According to OFR2, MgMnCu2N in P4/mmm (remark: not the ground state) has a density of states within about 0.2 eV of the Fermi level of 0.350 states/eV per atom, a spin polarisation near the Fermi level of -38.31 % and a largest spin moment on one atom of 2.903 μB.

According to DFT (PBEsol), MgCdCo2O4 in Cmmm has a density of states within about 0.2 eV of the Fermi level of 1.076 states/eV per atom, a spin polarisation near the Fermi level of -76.08 % and a largest spin moment on one atom of 2.452 μB.

According to hybrid DFT (HSE06), Rh4Ga3Ge in R3, rhombohedral (on the lattice of Co4Ga3Ge) has a density of states within about 0.2 eV of the Fermi level of 0.376 states/eV per atom.

At the BEEF-vdW level, NiAu2Sn4 in C2/m, monoclinic shows a density of states within about 0.2 eV of the Fermi level of 0.389 states/eV per atom.

According to LAK, NbTiIr6 in P-6m2 has a density of states within about 0.2 eV of the Fermi level of 0.485 states/eV per atom.

At the DFT (r2SCAN) level, Ta2W3Mo2 in R-3m, rhombohedral (+2% biaxial strain in the (0001) plane, other dimensions held) shows a density of states within about 0.2 eV of the Fermi level of 0.397 states/eV per atom, an energy relative to the unstrained cell of 23.99 meV/atom and a mean in-plane stress, positive in tension of 11.24 GPa.

According to DFT-LDA, AgPd2Sn4 in R-3m, rhombohedral (remark: doubtful) has a density of states within about 0.2 eV of the Fermi level of 0.342 states/eV per atom.

At the DFT (PBEsol) level, Ni3Te4 in R-3m (at 15 GPa) shows a density of states within about 0.2 eV of the Fermi level of 0.603 states/eV per atom.

At the DFT-LDA level, Fe2Mn3Pt in P-3m1, trigonal (-2.4% biaxial strain in the (0001) plane) shows a density of states within about 0.2 eV of the Fermi level of 1.085 states/eV per atom, a spin polarisation near the Fermi level of 56.56 % and a largest spin moment on one atom of 2.426 μB.

According to hybrid DFT (HSE06), Nb2Ti3V4 in P-3m1, trigonal (+2% biaxial strain in the (0001) plane, other dimensions held) has a density of states within about 0.2 eV of the Fermi level of 0.634 states/eV per atom, an energy relative to the unstrained cell of 13.08 meV/atom and a mean in-plane stress, positive in tension of 6.564 GPa.

At the MS2 level, NiAgGa4 in P4/mmm, tetragonal (-3% uniaxial strain along [001]) shows a density of states within about 0.2 eV of the Fermi level of 0.331 states/eV per atom.

At the vdW-DF3-opt1 level, TiWPtSi3 in Amm2, orthorhombic shows a density of states within about 0.2 eV of the Fermi level of 0.580 states/eV per atom.

According to DFT-LDA, PbCdSnTe3 in P3m1, trigonal has a density of states within about 0.2 eV of the Fermi level of 0.111 states/eV per atom.

At the WC level, NiAgPd2In2 in P3m1, trigonal shows a density of states within about 0.2 eV of the Fermi level of 0.442 states/eV per atom.

According to hybrid DFT (HSE06), VPt in P4/nmm, tetragonal has a density of states within about 0.2 eV of the Fermi level of 0.440 states/eV per atom and a mean Fermi velocity of 6.441 10⁵ m/s.

At the DFT (r2SCAN) level, Sr3Al2Ge2 in Immm shows a density of states within about 0.2 eV of the Fermi level of 0.256 states/eV per atom.

At the DFT (PBEsol) level, ordered Sr3Al0.5In0.5O in Fm-3m, cubic (-0.75% biaxial strain in the (001) plane) shows a density of states within about 0.2 eV of the Fermi level of 0.972 states/eV per atom, an energy relative to the unstrained cell of 0.389 meV/atom and a mean in-plane stress, positive in tension of -0.330 GPa.

At the MS0 level, ZrSe in P-62m shows a density of states within about 0.2 eV of the Fermi level of 0.300 states/eV per atom.

According to DFT (PBEsol), Mo2IrO6 in P-3m1, trigonal (remark: not the ground state) has a density of states within about 0.2 eV of the Fermi level of 0.336 states/eV per atom, a spin polarisation near the Fermi level of -46.74 % and a largest spin moment on one atom of 1.289 μB.

At the GAM level, Nb5W4Co in P4/mmm, tetragonal (+1.5% biaxial strain in the (100) plane) (remark: not the ground state; doubtful) shows a density of states within about 0.2 eV of the Fermi level of 0.817 states/eV per atom.

At the DFT (r2SCAN) level, Nb2Ru7 in C2/m, monoclinic (on the lattice of Nb2Ni7) shows a density of states within about 0.2 eV of the Fermi level of 0.959 states/eV per atom.

At the hybrid DFT (HSE06) level, MoNi3 in Pmmn (+1.6% biaxial strain in the (001) plane) shows a density of states within about 0.2 eV of the Fermi level of 0.460 states/eV per atom, an energy relative to the unstrained cell of 7.514 meV/atom and a mean in-plane stress, positive in tension of 6.677 GPa.

According to DFT-LDA, InAu2Sb in P4/mmm has a density of states within about 0.2 eV of the Fermi level of 0.394 states/eV per atom and a mean Fermi velocity of 10.68 10⁵ m/s.

According to DFT (r2SCAN), Ti2NbTe4 in C2/m, monoclinic (+1.5% biaxial strain in the (001) plane) has a density of states within about 0.2 eV of the Fermi level of 0.642 states/eV per atom, a spin polarisation near the Fermi level of 30.48 % and a largest spin moment on one atom of 0.704 μB.

At the r2SCAN+SOC level, Bi3Sb2Se in Immm, orthorhombic shows a density of states within about 0.2 eV of the Fermi level of 0.464 states/eV per atom.

According to r2SCAN+rVV10, AgCu2Al4 in R-3m has a density of states within about 0.2 eV of the Fermi level of 0.266 states/eV per atom.

According to DFT (r2SCAN), ScGe2 in Cmcm, orthorhombic (+3.38% shear strain between [100] and [001]) has a density of states within about 0.2 eV of the Fermi level of 0.381 states/eV per atom, an energy relative to the unstrained cell of 5.658 meV/atom and a shear stress of 2.919 GPa.

At the PBEsol+U level, TaV2MoO6 in R3, rhombohedral (+1.6% biaxial strain in the (0001) plane, other dimensions held) shows a density of states within about 0.2 eV of the Fermi level of 0.222 states/eV per atom, a spin polarisation near the Fermi level of -86.81 % and a largest spin moment on one atom of 1.823 μB.

At the SG4 level, A15 Nb3Ge (-1.5% biaxial strain in the (111) plane) (remark: doubtful: the cells may differ in a second way, such as a distortion that only some of them made, so their differences needn't come from the stated change) shows a density of states within about 0.2 eV of the Fermi level of 1.291 states/eV per atom.

At the rev-vdW-DF2 level, WPt2Se3Te3 in Cm, monoclinic (at 4 GPa) shows a density of states within about 0.2 eV of the Fermi level of 0.628 states/eV per atom.

According to SCAN, B2 TiPd (at 5 GPa) has a density of states within about 0.2 eV of the Fermi level of 1.329 states/eV per atom and a mean Fermi velocity of 3.914 10⁵ m/s.

According to DFT-LDA, WTi2Si3 in Amm2 has a density of states within about 0.2 eV of the Fermi level of 0.472 states/eV per atom.